tetragonal MnRh₄Zn₂Sn [P4/mmm]
functional: DFT (r2SCAN)
maximum ρλ over the transport axes: 15.6 ×10⁻¹⁶ Ω m²

monoclinic VAsP [C2/m]
functional: DFT (r2SCAN)
maximum ρλ over the transport axes: 114 ×10⁻¹⁶ Ω m²

Ag5SiS4 [Pmmn]
functional: DFT (r2SCAN)
maximum ρλ over the transport axes: 144 ×10⁻¹⁶ Ω m²

rhombohedral YTiN₂ [R-3m]
functional: DFT (r2SCAN)
maximum ρλ over the transport axes: 12.1 ×10⁻¹⁶ Ω m²

tetragonal BaAuSnGe₂ [I4mm]
functional: DFT (r2SCAN)
maximum ρλ over the transport axes: 54.5 ×10⁻¹⁶ Ω m²

monoclinic Zr₂Ni₆Cu [C2/m]
functional: DFT (r2SCAN)
maximum ρλ over the transport axes: 16.7 ×10⁻¹⁶ Ω m²

tetragonal Ba₂GaBi₅ [I4mm]
functional: r²SCAN+rVV10
maximum ρλ over the transport axes: 196 ×10⁻¹⁶ Ω m²

Gd2CoAl4Ge2 [I4/mmm]
functional: DFT (r2SCAN)
maximum ρλ over the transport axes: 146 ×10⁻¹⁶ Ω m²

orthorhombic YCo₂Al₈ [Pbam]
functional: DFT (r2SCAN)
maximum ρλ over the transport axes: 56.8 ×10⁻¹⁶ Ω m²

monoclinic Sr₃Ag₄Zn₂ [C2/m]
functional: DFT (r2SCAN)
maximum ρλ over the transport axes: 23.4 ×10⁻¹⁶ Ω m²

orthorhombic SrSn [Cmcm]
functional: DFT (r2SCAN)
maximum ρλ over the transport axes: 73.6 ×10⁻¹⁶ Ω m²

niobium tin carbide MAX phase
functional: DFT (r2SCAN)
maximum ρλ over the transport axes: 20.8 ×10⁻¹⁶ Ω m²

tetragonal KRh₂SbP [I4mm]
functional: DFT (r2SCAN)
maximum ρλ over the transport axes: 252 ×10⁻¹⁶ Ω m²

rhombohedral ordered Y₂AgIn₀.₅Al₀.₅ [R-3m]
functional: DFT (r2SCAN)
maximum ρλ over the transport axes: 22.6 ×10⁻¹⁶ Ω m²

orthorhombic VFe₅Pt₆ [Cmmm]
functional: DFT (r2SCAN)
maximum ρλ over the transport axes: 15.7 ×10⁻¹⁶ Ω m²
current spin polarization: 30 %

orthorhombic Ba₂GaSi₃ [Fmmm]
functional: DFT (r2SCAN)
maximum ρλ over the transport axes: 50.2 ×10⁻¹⁶ Ω m²

orthorhombic Rh₅PdAl₆ [Immm]
functional: DFT (r2SCAN)
maximum ρλ over the transport axes: 17.6 ×10⁻¹⁶ Ω m²

orthorhombic CaAs₂ [Pnma]
functional: DFT (r2SCAN)
maximum ρλ over the transport axes: 647 ×10⁻¹⁶ Ω m²

orthorhombic Sr₂CaZn [Imm2]
functional: DFT (r2SCAN)
maximum ρλ over the transport axes: 68.3 ×10⁻¹⁶ Ω m²

trigonal La₃Rh₉B₂As [P-3m1]
functional: DFT (r2SCAN)
maximum ρλ over the transport axes: 30.5 ×10⁻¹⁶ Ω m²

orthorhombic Ta₆Mo₅Sn [Immm]
functional: DFT (r2SCAN)
maximum ρλ over the transport axes: 17.3 ×10⁻¹⁶ Ω m²

rhombohedral Sc₄RhPt₂Zn [R-3m]
functional: DFT (r2SCAN)
maximum ρλ over the transport axes: 14.4 ×10⁻¹⁶ Ω m²

orthorhombic Sc₂BiTe [Pbcm]
functional: r²SCAN+rVV10
maximum ρλ over the transport axes: 33.6 ×10⁻¹⁶ Ω m²

tetragonal LaPd₂P₂ [I4/mmm]
functional: DFT (r2SCAN)
maximum ρλ over the transport axes: 19.3 ×10⁻¹⁶ Ω m²